formula & symmetry & case & theory & result \\
\hline
Y₄AsP₂ & P2₁/m, no. 11 & - & r2SCAN+SOC & mean density of states in a window of roughly ±0.4 eV centred on E_F 0.541 states/eV per atom \\
VGe₂ & P6₂22, no. 180 & (112̄0) surface plane, 8.7 Å thick layer & HSE & calculated bandgap energy 0.00 eV \\
BaMn₂PAs & I4mm, no. 107 & - & GGA-PBEsol & C13 64.12 GPa; C33 116.0 GPa; C44 54.95 GPa; maximum atom-resolved spin moment 1.558 μB; Poisson's ratio from the Hill-averaged bulk and shear moduli 0.267; longitudinal wave velocity of the polycrystalline aggregate 4.908 km s⁻¹ \\
BaSrPdAg & F4̄3m, no. 216 & (110) surface plane, 8.1 Å thick layer & r²SCAN & mean distance to the closest neighbouring atom 3.235 Å; separation of the film's two opposite outermost atomic planes 5.888 Å; shortest interatomic distance 3.030 Å \\